r²SCAN+U run on Y4Co3IO14 (R-3m) finished: spin-spiral energy gain over the lowest collinear state = 0.0 meV per magnetic atom, turn angle per unit length of the magnetic spiral = 0 ° per nm, departure from collinearity between the closest mutually rotated neighbouring moments in the spiral = 0.00 °
r²SCAN+U run on tetragonal Fe2 Mo1 O6 (P4_2/mnm) finished: spin-spiral energy gain over the lowest collinear state = 0.0 meV per magnetic atom, relative reduction in the energy cost of a spin twist due to competing magnetic couplings = 25 %, departure from collinearity between the closest mutually rotated neighbouring moments in the spiral = 0.00 °, turn angle per unit length of the magnetic spiral = 0 ° per nm
r2SCAN run on tetragonal Co4 Ga5 Ni1 (P4/m) finished: spin-spiral energy gain over the lowest collinear state = 0.0 meV per magnetic atom, turn angle per unit length of the magnetic spiral = 0 ° per nm, departure from collinearity between the closest mutually rotated neighbouring moments in the spiral = 0.00 °
r²SCAN+U+rVV10 run on triclinic Cu1 F1 Fe1 H2 O3 (P1) finished: spin-spiral energy gain over the lowest collinear state = 2.0 meV per magnetic atom, turn angle per unit length of the magnetic spiral = 306 ° per nm, departure from collinearity between the closest mutually rotated neighbouring moments in the spiral = 66 °
r²SCAN+U run on triclinic copper(II) hexafluorotitanate (CuTiF6) (P-1) finished: spin-spiral energy gain over the lowest collinear state = 0.0 meV per magnetic atom, departure from collinearity between the closest mutually rotated neighbouring moments in the spiral = 0.00 °, turn angle per unit length of the magnetic spiral = 0 ° per nm
r2SCAN run on tetragonal B8 Fe2 Ru18 Ti9 (P4/mbm) finished: spin-spiral energy gain over the lowest collinear state = 0.0 meV per magnetic atom, departure from collinearity between the closest mutually rotated neighbouring moments in the spiral = 0.00 °, turn angle per unit length of the magnetic spiral = 0 ° per nm
PBEsol run on monoclinic Ba10 Ir3 O20 (C2) finished: spin-spiral energy gain over the lowest collinear state = 4.5 meV per magnetic atom
r²SCAN+U run on MnFeIn2O6 (Ibca) finished: spin-spiral energy gain over the lowest collinear state = 0.0 meV per magnetic atom, departure from collinearity between the closest mutually rotated neighbouring moments in the spiral = 0.00 °, turn angle per unit length of the magnetic spiral = 0 ° per nm
r²SCAN+U run on trigonal Mg2 Ni1 O3 (P-3m1) finished: spin-spiral energy gain over the lowest collinear state = 0.0 meV per magnetic atom, turn angle per unit length of the magnetic spiral = 0 ° per nm, departure from collinearity between the closest mutually rotated neighbouring moments in the spiral = 0.00 °
r2SCAN run on orthorhombic Fe1 Sc1 Si1 (Pnma) finished: spin-spiral energy gain over the lowest collinear state = 0.0 meV per magnetic atom, turn angle per unit length of the magnetic spiral = 0 ° per nm, departure from collinearity between the closest mutually rotated neighbouring moments in the spiral = 0.00 °, relative reduction in the energy cost of a spin twist due to competing magnetic couplings = 15 %
r2SCAN run on cubic B6 Co21 Ga2 (Fm-3m) finished: spin-spiral energy gain over the lowest collinear state = 0.0 meV per magnetic atom, departure from collinearity between the closest mutually rotated neighbouring moments in the spiral = 0.00 °, turn angle per unit length of the magnetic spiral = 0 ° per nm
r²SCAN+rVV10 run on trigonal Li1 Mn1 Pb4 S11 Ta5 (P3m1) finished: spin-spiral energy gain over the lowest collinear state = 34.3 meV per magnetic atom, real-space periodicity of the spiral magnetic order = 5 Å, departure from collinearity between the closest mutually rotated neighbouring moments in the spiral = 60 °, turn angle per unit length of the magnetic spiral = 714 ° per nm